| crystal | space group | system | theory | remark | WF [eV] |
|---|---|---|---|---|---|
| ScHf3 | - | (0001) film, about 10 Å thick, with Ta for the outermost Hf | GGA-PBEsol | - | 3.86 |
| AlAu | - | (100) film, ~13 Å thick, outermost Al replaced by Sn | GGA-PBEsol | - | 4.22 |
| (100)-oriented Co4Fe2Ni surface | No. 12 | 14.9 Å slab | GGA-PBEsol | - | 4.61 |
| PdS3Se3Ta2 | No. 8 | sheet, N = 2 layers | LDA | doubtful | 5.70 |
| (111)-oriented L12-ordered Fe3Pt surface | - | 6.4 Å slab | GGA-PBEsol | - | 5.02 |
| CoNiAl2 | P4/mmm | (110) surface, 10.2 Å film | GGA-PBE | - | 4.78 |
| Ti2SiGe | P-6m2 | (010) surface, 3.5 Å film | revPBE | - | 4.29 |
| (11-20)-oriented CNTaZr surface | No. 160 | 6.4 Å slab | MS2 | - | 3.47 |
| δ′-Ti2N | I41/amd | (001) surface, 6.6 Å film | GGA-PBEsol | - | 3.59 |
| AgLi2Sn2 | - | (001) film, roughly 10 angstroms thick, using the ordered phase's crystallographic axes | LDA | - | 4.12 |
| (010)-oriented HfO4W surface | No. 47 | 10.3 Å slab | WC | - | 3.25 |
| (001)-oriented GeSiW surface | No. 63 | 9.3 Å slab | GGA-PBE | - | 4.40 |
| AsTl | - | (110) film, ~9 Å thick, outermost As replaced by Bi | GGA-PBEsol | - | 4.02 |
| (100)-oriented MoTe8Zr surface | No. 89 | 6.6 Å slab | GGA-PBE | - | 4.49 |
| (001)-oriented OsSSb surface | No. 14 | 8.7 Å slab | GGA-PBEsol | - | 4.62 |
| (001)-oriented CN4Nb5 surface | No. 87 | 4.4 Å slab | GGA-PBE | - | 3.19 |